r2SCAN+rVV10 run on CuMgInTe₃ in I4̄2d, (112)-oriented surface (remark: may be polar) finished: E_surf = 0.6 J/m2
r2SCAN run on MgPt₅As in P4/mmm, (001)-oriented surface finished: E_surf = 1.2 J/m2
r2SCAN+rVV10 run on BaSrZrNbO₆ in F4̄3m, (110)-oriented surface finished: E_surf = 1.6 J/m2
r2SCAN run on MgZn3S4 in Pmn21, (120) surface finished: E_surf = 0.5 J/m2
r2SCAN run on Zr₉C₄O₂ in P3̄c1, (101̄2)-oriented surface finished: E_surf = 1.9 J/m2
r2SCAN+rVV10 run on Ca2ZnAsN in P4/mmm, (001) surface finished: E_surf = 1.2 J/m2
r2SCAN+rVV10 run on In4PbBi3 in I4/mcm, (111) surface finished: E_surf = 0.5 J/m2
PBEsol run on Al₅Ge in Cmmm, (151)-oriented surface finished: E_surf = 0.9 J/m2
r2SCAN+rVV10 run on Rb2AgErCl6 in Fm-3m, (210) surface finished: E_surf = 0.3 J/m2
r2SCAN run on LaNi₄Sb₃O₁₂ in P1, (11̄0)-oriented surface finished: E_surf = 1.0 J/m2
LDA run on LaPd₃Pt₂ in Cmmm, (130)-oriented surface finished: E_surf = 1.8 J/m2
r2SCAN run on fluorite-type PtAl2 in Fm-3m, (211) surface finished: E_surf = 1.6 J/m2